Simulation summary

tetragonal TaWMo6 in P4/mmm, #123 was studied in r2SCAN meta-GGA, where its interband ε2 (3 eV) equals 24 and its interband ε2 (5 eV) equals 23.